Calculated properties

According to PET-OMAD-S+D3(BJ) (machine-learned potential), In3GaN2As2 (Cm, #8) has a bulk modulus K of 92 GPa.
According to DFT (LDA), the (010) facet of Sc2S3 (scandium(III) sulfide) (Fddd, #70) (5.1 Å thick film) has a valence band maximum below the vacuum level of 5.95 eV.
At the DFT-PBEsol level, Mg incorporated on the Sr sublattice (Mg(Sr)) in BaSr2Sc2O6 (I4/mmm, #139) (on 1 of 6 sublattice sites) (remark: doubtful: the cell's symmetry or starting geometry may have kept it from a lower structure) shows an energy of substitution of 1.95 eV.
According to DFT-HSE06, a neutral Mg antisite on the Au site (Mg(Au)) in MgSc2Au (P4/mmm, #123) (pure-element reservoirs, 32-atom supercell) (remark: doubtful: it includes the strain energy of another functional's geometry) has a formation energy of 1.88 eV.
According to r²SCAN+rVV10, W incorporated on the vanadium sublattice (W(V)) in Ta2VMoC2 (P3m1, #156) (on 1 of 4 sublattice sites) (remark: doubtful: it includes the strain energy of another functional's geometry) has an energy of substitution of 0.61 eV.
At the DFT-HSE06 level, Ag2AlBO4 (I-4, #82) shows a formation energy per atom of -1.76 eV/atom.
According to DFT-PBEsol, CoNi5 (P2/m, #10) has a magnetic moment of 0.79 μB per atom.
According to DFT-HSE06, Si incorporated on the Ge sublattice (Si(Ge)) (3-fold site) in Co2Hf3Ge4 (C2/m, #12) (on 1 of 16 sublattice sites) (remark: doubtful: the cells may be in different spin or electronic states, so their differences needn't come from the stated change) has a mean density of states in a window of roughly ±0.4 eV centred on E_F of 0.278 states/eV per atom and a net magnetic moment of the simulation cell (spin only) of 8.136 Bohr magnetons.
At the DFT-HSE06 level, Ga incorporated on the In sublattice (Ga(In)) in BaInSnH (P3m1, #156) (doped with 11.1% gallium) shows a cell parameter a of 4.742 angstrom, a c-axis length of 5.441 angstrom, a mean shortest interatomic distance from the doping site of 1.726 angstrom and a change in average atomic volume of -0.975 %.
At the DFT-HSE06 level, a neutral vacant Pd site (Va(Pd)) (next to 4 Au and 8 Pd) in PtPd6Au (P4/mmm, #123) (pure-element reservoirs, 32-atom supercell) (remark: doubtful: it includes the strain energy of another functional's geometry) shows a formation energy of 0.95 eV.
At the DFT-r2SCAN level, Ga6PAs5 (Pm, #6) shows a cell parameter a of 6.899 angstrom, a unit-cell edge length b of 3.983 angstrom and a c-axis length of 9.746 angstrom.
At the DFT-HSE06 level, a neutral vacant Cd site (Va(Cd)) (site 4 of 8) in ordered CdSe0.625Te0.375 (Pm, #6) (supercell of 32 atoms) (remark: doubtful: the run may have ended in a false, metastable or unconverged electronic or spin state) shows a calculated maximum gap around the Fermi energy of 1.169 eV and a calculated electronic gap between occupied and empty levels of 0.000 eV.
According to DFT-r2SCAN, Ba6GaBiSb (P-6, #174) has a D_calc of 5.264 g/cc, a mean nearest-neighbour distance of 3.598 angstrom, a cell parameter a of 9.190 angstrom, a c-axis length of 5.280 angstrom, a mean Sb–neighbor distance (9 nearest neighbors) of 3.693 angstrom and a mean Bi–neighbor distance (9 nearest neighbors) of 3.731 angstrom.
At the BEEF-vdW level, Ti3Ru (110) (Fm-3m, #225) (11.0 Å thick film) (remark: doubtful) shows a vacuum work function of 4.29 eV.
At the DFT-r2SCAN level, SrCo4Ge6 (001) (I-42m, #121) (4.3 Å thick film) shows a surface formation energy of 1.44 J m-2.
According to DFT-PBEsol, Ni2GaGe2 (Pmmn, #59) has a formation energy per atom of -0.28 eV/atom.